Simulation summary

- gaseous WO2(OH)(OtBu), name: (tert-butoxo)(hydroxo)dioxotungsten: binary-encounter-Bethe (BEB) theory on G0W0 levels//ωB97X-D3(BJ) (remark: not checked against measurements) total electron-impact ionization cross section at 100 eV 22.0 Å², total electron-impact ionization cross section at 200 eV 18.2 Å², total electron-impact ionization cross section at 500 eV 11.1 Å², total electron-impact ionization cross section at 1000 eV 6.81 Å²
- CH3OH* on Mo(110) at an EtCp precoverage of 2.3 nm⁻², cell cross-section 1.75 nm^2: rev-vdW-DF2 longest C-H bond length within the adsorbate 1.11 Å, C-O bond length within the adsorbate 1.43 Å, O-H bond length within the adsorbate 0.99 Å
- MgZn3Se4 (P-43m), C on Se's site, an ordered alloy, in the growth that favours it most, with chemical potentials relative to the elements of 0 eV for C and -1.7 eV for Se: r2SCAN with HSE06 band edges (remark: an unsure finite-size correction; not checked against measurements) formation energy with Fermi level at valence band top (charge +4) 3.92 eV
- thermal ALD of CoSi2 on Co/Si-terminated CoSi2(110) from Co(iPr-amd)2, then SiHCl3, then H2, doses: 10 Pa for 2 s then 100 Pa for 10 s then 100 Pa for 10 s, with 5 s purges, iPr-amd: N,N'-diisopropylacetamidinate: a mean-field microkinetic model on r2SCAN+rVV10//rev-vdW-DF2 (worse than guessing on published processes) (remark: this model missed its lab check; the precursor already loosens a ligand as it lands; the model has no sink for the precursor's carbon, so any that stays limits growth; some by-products' volatility is assumed; the precursor may be bound too weakly, as this method favours another spin; etching, with solid Si3N4 favoured; that may be false, as this functional puts deposition too far uphill; etching may be this functional's error) net Co growth per cycle (400 °C) -0.84 atoms/nm², net Si growth per cycle (400 °C) -1.7 atoms/nm²
- slab model of the tetragonal HfO2 (101) surface (P42/nmc, free-standing, 6 cation layers), indexed on a 3.6 × 3.6 × 5.2 Å cell, with 2 H2O taken up on each face, doped with 2 Al for Hf and 1 O vacancy per 45 Å² cell, dopants in the outermost cation layer at the face with the lower vacuum level before doping: PBEsol on r2SCAN+rVV10 geometries (remark: the same calculation in r2SCAN+rVV10 missed its lab check; includes the doped film's leaving its phase) segregation energy from the film's middle (negative if favorable) -0.450 eV per Al
- amorphous In-Zn-O with In:Zn = 1:1, O atom (bonded to 3 In and 1 Zn at 1.99 to 2.20 Å), defect-free quenched configuration #5: HSE06 on r2SCAN geometries (remark: such values missed their lab check; a learned potential made the glass; the sign means little, as η is near 1) quadrupole coupling C_Q of ¹⁷O 1.63 MHz
- α-aluminium oxide, zinc-lanthanum pair (Zn_Al–La_Al), charge 0, spin 1/2, about C1 symmetry, nucleus: Al with 6 O at 1.80 to 1.98 Å, 1.97 Å from the atom with the most spin: PBEsol on HSE06 geometries (remark: the sign means little, as η is near 1) quadrupole coupling eQVzz/h of ²⁷Al 4.15 MHz
- monoclinic ZrO2(-111) hydroxylated to 4.5 bridged OH groups/nm², O atom (bonded to C and Si, and to Zr of the surface; accepting an H bond from O; one of 3 alike) of intact adsorbed Si(nPr)(OMe)3, θ = 0.75 nm⁻²: HSE06 ΔSCF on r2SCAN+rVV10 geometries (remark: its lab check passed, but had no case like this; a bond of the surface opens) core-level O 1s binding energy (from the vacuum level of the adsorbate-free surface, calibrated to one measured line) 537.42 eV, core-level O 1s binding-energy shift (relative to the substrate's own line) 2.79 eV
- amorphous In-Zn-O with In:Zn = 1:5, O atom (neighbours Zn at 1.96 Å (which has 4 O), Zn at 1.97 Å (4 O), Zn at 2.02 Å (4 O), In at 2.15 Å (3 O); 3.09 Å from the defect) at an O vacancy holding one H (charge -1; as H on metal; the missing O was bonded to 2 In and 2 Zn; nearest metals Zn at 1.8 Å, Zn at 2.0 Å, In at 2.3 Å, In at 2.7 Å and Zn at 3.4 Å): HSE06 ΔSCF on r2SCAN geometries (remark: not checked against measurements; a learned potential made the glass; it may ionize in a larger cell; metals trap two of the electrons, and in HSE06 such forms are almost never as stable as charge +1; without the cell's charged background, about 0.2 eV higher per unit of positive charge) core-level O 1s binding-energy shift (relative to its element's mean in the defect-free film) -0.38 eV
- amorphous Ga-Zn-O with Ga:Zn = 1:1, O atom (neighbours Zn at 1.82 Å (which has 3 O), Zn at 1.86 Å (4 O), Zn at 1.97 Å (4 O); 3.28 Å from the defect) at an O vacancy (charge 0; the missing O was bonded to 2 Ga and 2 Zn; nearest metals Ga at 1.4 Å, Ga at 1.6 Å, Zn at 2.3 Å, Zn at 2.8 Å and Zn at 2.9 Å): r2SCAN with half a core hole (remark: such values missed their lab check; a learned potential made the glass) shift of the onset of the O K-edge absorption (relative to the same atom without the defect) -0.58 eV, shift of the centroid of the O K-edge absorption (relative to the same atom without the defect) 0.08 eV
- a-InGaZnO (In:Ga:Zn = 2:1:1) with one O atom replaced by Cl, O site originally coordinated by three In atoms at 2.02, 2.06 and 2.12 Å: HSE06 (relaxed in HSE06) (remark: a learned potential made the glass; not checked against measurements; one site in one model) reaction energy of filling the O vacancy (negative if favourable) (from ½Cl2, charge 0 when empty and +1 when filled, Fermi level at the conduction band minimum) -0.74 eV, reaction energy of filling the O vacancy (negative if favourable) (from ½Cl2, charge +2 when empty and +1 when filled, Fermi level at the conduction band minimum) -1.32 eV
- hafnium zirconate (Pc), titanium-aluminum pair (Ti_Hf–Al_Hf), polar orthorhombic phase, Hf and Zr in alternate (001) planes, charge -2, spin 1/2, about C1 symmetry, nucleus: Al with 6 O at 1.89 to 2.10 Å, part of the defect, 3.61 Å from the atom with the most spin: PBEsol on HSE06 geometries quadrupole coupling eQVzz/h of ²⁷Al -6.14 MHz, net spin on the atom (in its Voronoi cell) 0.001 electrons
- Ga dangling bond back-bonded to three N atoms near the interface of SiO2 on the polar faces of GaN, 0.7 Å into the GaN from interface 1, the Ga face, (0001), of GaN against SiO2, total charge 0, reaction: among the atoms of Ga-H + HF, a step that breaks Ga-O and F-H and forms Ga-F and H-H: RPBE (remark: one path at one site in one model; the H2 is bound to the site; an end point may not be fully relaxed; the path dips below its end; not checked against measurements) reaction energy (final less initial state) -0.50 eV
- aluminium nitride (P63mc), Al-site Ca at a c-type TSD, [0001] Burgers vector, [0001] line, energetically preferred core among those found, defect–defect distance along the line 10.0 Å: r2SCAN distance from Ca to its nearest atom (at the core, charge -1) 2.42 Å, Löwdin charge of Ca (at the core, charge -1) 1.83 e, distance of its best site from the core's centre (charge -1) 1.7 Å, excess Voronoi volume of its best site in the clean core (charge -1) 18.8 %
- O vacancy with added 2 Cl near the interface of SiO2 on Si(001) (model 2), located in Si, interface 1 at a distance of 0.8 Å: HSE06 (remark: one site in one model; this method missed its lab check) isotropic Si-29 hyperfine coupling of the atom with the most spin (charge state +1) -197.0 MHz
- amorphous InGaZnO4 (cooled at 270 K/ps), O atom (of a hydroxyl; neighbours In at 2.16 Å (which has 6 O), In at 2.25 Å (6 O), Zn at 2.26 Å (5 O), Zn at 2.45 Å (5 O); H at 0.969 Å; 0.97 Å from the defect) at interstitial H (charge +1; as a hydroxyl; nearest metals In at 2.5 Å, Zn at 2.5 Å, Zn at 2.7 Å, Zn at 2.7 Å and In at 2.7 Å), 1 eV broadening, energy scale calibrated to ZnO's measured peak: r2SCAN with a full core hole (remark: such values missed their lab check; a learned potential made the glass) onset of the O K-edge absorption (where the cross-section reaches 0.25 Mb) 533.28 eV, centroid of the O K-edge absorption (over 528 to 548 eV) 539.49 eV, peak energy of the O K-edge absorption (1st of 2 peaks) 535.1 eV, peak energy of the O K-edge absorption (2nd of 2 peaks) 541.2 eV